Crystal  Space group  Functional  Volume [Å³ per atom]
LiIn$_{3}$Br$_{6}$  Fm$\bar{3}$m  r2SCAN+rVV10  29.5